First-principles data

According to MACE-MPA-0 (machine-learned potential), VTaC2 (R-3m) has a volume of 10.1 Å³ per atom.

At the LDA level, tetragonal ordered Sn0.5Ge0.25Si0.25 (P-4m2, #115) (external pressure of 8 GPa) shows a volume of 24.7 Å³ per atom.

According to PET-OMat-S (machine-learned potential), tetragonal AlInCu2S4 (I-42m, #121) has a volume of 20.1 Å³ per atom.

According to HSE06, hexagonal Ni3Fe3Sb2As (P-6, #174) (remark: not the ground state) has a volume of 15.2 Å³ per atom.